Calculated properties

Q: What does r2SCAN+rVV10 give for CdTl$_2$SiTe$_4$ in I-42m, No. 121?
A: The ρ is 6.99 g/cc, the decomposition energy (negative if stable) is -20 meV/atom and the cohesive energy per atom is 2.96 eV per atom.
Experiment gives it a density of 7.075 g/cm³ (tetragonal, X-ray density).

Task: estimate the r2SCAN+rVV10 result for PdTe$_3$Se$_2$ in Cm, No. 8 (no spin).
Answer: ρ 6.98 g/cc, cohesive energy per atom 3.06 eV per atom and density of states at the Fermi level 0.065 per eV per atom

Task: estimate the DFT (PBEsol) result for Ag$_7$Tc$_2$Ti$_3$ in P4/mmm, No. 123.
Answer: ρ 9.44 g/cc and density of states at the Fermi level 0.38 per eV per atom

Task: estimate the r2SCAN+rVV10 result for tetragonal neodymium platinum germanide NdPt₂Ge₂ in I4/mmm.
Answer: ρ 11.97 g/cc, decomposition energy (negative if stable) 100 meV/atom and density of states at the Fermi level 0.52 per eV per atom

Q: What does r2SCAN+rVV10 give for tetragonal potassium hexafluoroantimonate(V) in P4$_2$/mcm, No. 132?
A: The ρ is 3.56 g/cc, the decomposition energy (negative if stable) is 16 meV/atom and the cohesive energy per atom is 3.93 eV per atom.
Measurements on KSbF6 (cubic, Ia-3) find a density of 3.457 g/cm³.

Q: What does r2SCAN meta-GGA give for scandium carbodiimide in R-3c, No. 167?
A: The ρ is 2.35 g/cc, the decomposition energy (negative if stable) is -66 meV/atom and the cohesive energy per atom is 6.29 eV per atom.

Task: estimate the r2SCAN meta-GGA result for SnTi$_3$C in Pm-3m, No. 221.
Answer: ρ 6.02 g/cc, cohesive energy per atom 5.63 eV per atom and density of states at the Fermi level 0.88 per eV per atom

Q: What does optB86b-vdW give for rhombohedral Bi2Te3 in R-3m?
A: The ρ is 7.59 g/cc.
In the lab, Bi2Te3 (R-3m) shows a density of 7.86 g/cm³ (tetradymite structure, from X-ray cell).

Task: estimate the DFT (PBEsol) result for NbTi$_2$O$_2$N$_3$ in Cmcm, No. 63.
Answer: ρ 4.67 g/cc

Q: What does r2SCAN meta-GGA give for NaNbO3 in R3m?
A: The ρ is 4.37 g/cc, the decomposition energy (negative if stable) is 23 meV/atom and the cohesive energy per atom is 5.92 eV per atom.
As measured, NaNbO3 (perovskite type) has a density of 4.556 g/cm³ (X-ray cell volume).

Q: What does r2SCAN meta-GGA give for Na4Ti3OsO12 in Pc (no spin)?
A: The ρ is 4.68 g/cc and the cohesive energy per atom is 5.37 eV per atom.

Q: What does r2SCAN meta-GGA give for Mg3As2 in Pbcn?
A: The ρ is 3.33 g/cc, the decomposition energy (negative if stable) is 61 meV/atom and the cohesive energy per atom is 2.91 eV per atom.
When Mg3As2 (phase not stated) is measured, the density is 3.15 g/cm³ (298 K).

Q: What does r2SCAN+rVV10 give for ScY in Fd-3m, No. 227?
A: The ρ is 3.88 g/cc and the cohesive energy per atom is 4.15 eV per atom.

Q: What does r2SCAN meta-GGA give for AgK$_2$SbS$_3$ in P2$_1$3, No. 198?
A: The ρ is 3.38 g/cc, the decomposition energy (negative if stable) is 25 meV/atom and the cohesive energy per atom is 3.13 eV per atom.

Q: What does r2SCAN meta-GGA give for Li3H2 in P-3m1?
A: The ρ is 0.74 g/cc, the decomposition energy (negative if stable) is 38 meV/atom, the cohesive energy per atom is 2.22 eV per atom and the density of states at the Fermi level is 0.10 per eV per atom.

Task: estimate the r2SCAN meta-GGA result for chalcopyrite zinc germanium diarsenide.
Answer: ρ 5.30 g/cc
As measured, ZnGeAs2 (I-42d) has a density of 5.29 g/cm³ (298 K, pycnometry).

Task: estimate the r2SCAN+U result for fluorite-type MgF2 in Fm-3m.
Answer: ρ 3.47 g/cc
Experimentally, MgF2 (tetragonal, P42/mnm) has a density of 3.13 g/cm³.

Task: estimate the r2SCAN meta-GGA result for LiSbTe$_2$ in R-3m, No. 166.
Answer: ρ 5.56 g/cc, decomposition energy (negative if stable) 26 meV/atom and cohesive energy per atom 2.66 eV per atom

Q: What does r2SCAN meta-GGA give for Ca$_8$Si$_{19}$O$_{40}$F$_{12}$ in P1, No. 1?
A: The ρ is 2.62 g/cc, the decomposition energy (negative if stable) is 49 meV/atom and the cohesive energy per atom is 6.19 eV per atom.

Q: What does r2SCAN+D4 give for chalcopyrite AgAlS2 in I-42d?
A: The ρ is 3.94 g/cc and the decomposition energy (negative if stable) is -67 meV/atom.
In experiments on it, the density is 3.94 g/cm³ (chalcopyrite).

Task: estimate the r2SCAN meta-GGA result for Sc2Tc3Al in P63/mmc.
Answer: ρ 6.76 g/cc, cohesive energy per atom 5.52 eV per atom and density of states at the Fermi level 0.63 per eV per atom

Q: What does r2SCAN+rVV10 give for La3Sn in Pm-3n?
A: The ρ is 6.75 g/cc, the decomposition energy (negative if stable) is 99 meV/atom, the cohesive energy per atom is 4.52 eV per atom and the density of states at the Fermi level is 0.82 per eV per atom.

Task: estimate the r2SCAN+rVV10 result for AuCu3-type Sn$_3$Th (no spin).
Answer: ρ 9.28 g/cc, cohesive energy per atom 4.66 eV per atom and density of states at the Fermi level 0.676 per eV per atom
Experimentally, Sn3Th (L12, Pm-3m) has a density of 9.3 g/cm³ (298 K, X-ray powder diffraction).

Task: estimate the r2SCAN+rVV10 result for LiKPo in P4/nmm, No. 129.
Answer: ρ 4.45 g/cc, decomposition energy (negative if stable) -65 meV/atom and cohesive energy per atom 2.76 eV per atom